DFT results

MgCd2AsClI2 in Pm by BEEF-vdW (remark: doubtful) -> hole mass (harmonic mean over directions) 0.372 m_e
As4SOSe4 in Cm by rVV10 (remark: doubtful) -> hole mass (harmonic mean over directions) 0.335 m_e
Rb2K3NaF6 in C2 by DFT-HSE06 (remark: doubtful) -> hole mass (harmonic mean over directions) 5.465 m_e
Mg4CdS5 in I-4m2 by DFT-PBEsol -> hole mass (harmonic mean over directions) 0.746 m_e, shear modulus (Hill average) 17.97 GPa, Young's modulus (Hill average) 48.89 GPa, elastic constant C11 89.12 GPa, elastic constant C12 35.08 GPa
Cs2AgF3 in Immm by r²SCAN+SOC (remark: doubtful) -> hole mass (harmonic mean over directions) 5.040 m_e
NaSbTe2 in R3m by DFT-PBEsol -> hole mass (harmonic mean over directions) 0.495 m_e, shear modulus (Hill average) 14.12 GPa, Young's modulus (Hill average) 36.85 GPa, elastic constant C11 56.82 GPa, elastic constant C12 21.16 GPa
Zn3STe2 in P63mc by DFT-r2SCAN -> hole mass (harmonic mean over directions) 0.292 m_e
Na2CdBr4 in Cmmm by DFT-r2SCAN (remark: doubtful) -> hole mass (harmonic mean over directions) 2.065 m_e
Mg2CdI6 in C2/m by DFT (LDA) (remark: doubtful) -> hole mass (harmonic mean over directions) 0.857 m_e
Al3As2Sb in I-4m2 by DFT-PBEsol -> hole mass (harmonic mean over directions) 0.208 m_e, shear modulus (Hill average) 34.95 GPa, Young's modulus (Hill average) 88.91 GPa, elastic constant C11 119.1 GPa, elastic constant C12 27.56 GPa
SrPtWO6 in P312 by DFT-r2SCAN -> hole mass (harmonic mean over directions) 1.573 m_e
Ba3Sr3P3I2Cl in Cm by DFT-r2SCAN (remark: doubtful) -> hole mass (harmonic mean over directions) 2.832 m_e
MgMoO4 in P21/c by BEEF-vdW (remark: doubtful) -> hole mass (harmonic mean over directions) 3.837 m_e
Zn3CdGa2P2N8 in P1 by vdW-DF-cx -> hole mass (harmonic mean over directions) 1.047 m_e
AgTlTe in P4/nmm by DFT-r2SCAN -> hole mass (harmonic mean over directions) 0.446 m_e, energy relative to the Pnma structure 9.87 meV/atom
Ca2Ti2SnSiO10 in C2 by DFT-PBEsol (remark: doubtful) -> hole mass (harmonic mean over directions) 1.798 m_e
Mg4SSeTe2 in P3m1 by DFT-r2SCAN -> hole mass (harmonic mean over directions) 0.563 m_e
Li2ScRhO4 in P2/m by TASK -> hole mass (harmonic mean over directions) 2.053 m_e
Mg3Hg3Se2S4 in Cm by OFR2 -> hole mass (harmonic mean over directions) 0.377 m_e
Mg2La2CuAgP4 in Cm by DFT (LDA) -> hole mass (harmonic mean over directions) 0.372 m_e
NaMgBi in F-43m by mTASK -> hole mass (harmonic mean over directions) 0.258 m_e
InAl4N5 in I-4m2 by DFT-HSE06 (remark: doubtful) -> hole mass (harmonic mean over directions) 0.805 m_e
YCuOTe in P4/nmm by DFT-HSE06 (remark: doubtful) -> hole mass (harmonic mean over directions) 0.431 m_e
Sr2TaNbF14 in Pm by r²SCAN+D3(BJ)-ATM -> hole mass (harmonic mean over directions) 4.043 m_e, highest zone-centre vibration of the computed cell 661.5 cm⁻¹, energy of mixing from SrTaF7 and SrNbF7 in the P21/m structure 0.025 meV/atom